DFT results

a (112̄0)-oriented InGa₄As₃Sb₂ surface [R3m, no. 160] (slab thickness = 6.3 Å) was studied in hybrid DFT (HSE06), where its electron affinity (EA) equals 4.5 eV.
Within DFT (LDA), Y₃Ge₂Si₂ [C2/m, no. 12] (remark: doubtful: it includes the strain energy of another functional's geometry) is found to have a formation enthalpy of -0.8 eV per atom.
Within GFN1-xTB (tight binding), Nb₂W₂S₇Te [P3m1, no. 156] is found to have a density of states within about 0.4 eV of the Fermi energy of 0.562 states/eV per atom.
Within WC, a (010) slab of potassium gold selenide (KAuSe) [Cmcm, no. 63] (slab thickness = 8.1 Å) is found to have a specific surface energy of 0.2 J/m2.